hybrid DFT (HSE06) run on scandium triiodide (R3̄, rhombohedral), point defect Se(I) finished: transition level above valence band (+1/0) = 0.67 eV, transition level below conduction band (+1/0) = 2.37 eV, transition level above valence band (0/-1) = 0.99 eV, transition level below conduction band (0/-1) = 2.05 eV
DFT (r2SCAN) run on GdNiAl2 (Cmcm), (100) surface, ending in GdNiAl2 over GdNiAl2 finished: outer atoms move out from slab middle (Al) = -0.02 Å, outer atoms move out from slab middle (Ni) = -0.10 Å, outer atoms move out from slab middle (Gd) = -0.03 Å
hybrid DFT (HSE06) run on V₄OF₁₁ (0 1 0) surface (P1, triclinic), terminated by 2 F over V₂OF, from the bulk band edges finished: ionization potential = 8.67 eV
hybrid DFT (HSE06) run on Zn₃Sb₄O₆F₆ (1 1 0) surface (I4̄3m, cubic), terminated by Sb over O₂F (out of O₂F₂) and ZnSb₂O₂, from the bulk band edges finished: ionization potential = 7.14 eV
hybrid DFT (HSE06) run on ScGa7N8 (Cm), (001) surface, ending in Ga2N2 over Ga2N2 and Ga2N2, from the bulk band edges finished: electron affinity = 3.36 eV
DFT (r2SCAN) run on cubic Laves phase CaNi₂ (1 0 0) surface, terminated by 2 Ni over Ca finished: work function = 3.69 eV
r2SCAN with HSE06 band edges run on CoSbS₃ (Pnma, orthorhombic), point defect N(S), 4c position, (x, y, z) = (0.28, 0.25, 0.21), growth chemical potentials minimizing the defect's E_form finished: formation energy with Fermi level in mid gap = 2.47 eV
DFT (r2SCAN) run on Ca7Ge2NbN9 (P21/m), neutral Ge vacancy, site 2e at 0.54 0.25 0.72, Ge-rich finished: change of net moment = 0.0 μB